reaction Me-amd* → CH3NC(CH3)NCH2* + H* on Ru(10-11), Me-amd: N,N'-dimethylacetamidinate | harmonic transition-state theory on r²SCAN+rVV10//rev-vdW-DF2 (remark: the same calculation in rev-vdW-DF2 missed its lab check on barriers) | log10 of the forward rate constant in s⁻¹ (200 °C) 7.1 | log10 of the forward rate constant in s⁻¹ (300 °C) 8.1 | log10 of the forward rate constant in s⁻¹ (400 °C) 8.8 | log10 of the backward rate constant in s⁻¹ (300 °C, per site at unit coverages) 2.6
reaction MoH* + H* → Mo* + H2* on Mo(321) | harmonic transition-state theory on RPBE//rev-vdW-DF2 (remark: probably too high; no saddle, and the path may rise further) | log10 of the forward rate constant in s⁻¹ (200 °C, per site at unit coverages) 2.3 | log10 of the forward rate constant in s⁻¹ (300 °C, per site at unit coverages) 4.5 | log10 of the forward rate constant in s⁻¹ (400 °C, per site at unit coverages) 6.0 | log10 of the backward rate constant in s⁻¹ (300 °C, per site at unit coverages) 12.9